## single Bi atom on free-standing ML 1H-MoS₂ with a pair of nearest-neighbour vacant S columns, adsorption site, 77-atom periodic sheet
r2SCAN+rVV10 results
E_HOMO vs. vacuum level on the side with the atom: -5.72 eV
lowest unoccupied molecular orbital (LUMO) energy with respect to the vacuum on the atom's side of the sheet: -5.34 eV

## 5-layer stack of WS2 in AbA CaC AcA BaB AbA stacking, stacking notation starts at the bottom, capitals mark anions
rev-vdW-DF2 results
remark: not checked against measurements
site-averaged electrostatic potential difference φ_2 − φ_1 (layers indexed bottom to top): 68.3 mV
site-averaged electrostatic potential difference φ_3 − φ_2 (layers indexed bottom to top): 0.7 mV
site-averaged electrostatic potential difference φ_4 − φ_3 (layers indexed bottom to top): 60.6 mV
site-averaged electrostatic potential difference φ_5 − φ_4 (layers indexed bottom to top): -8.3 mV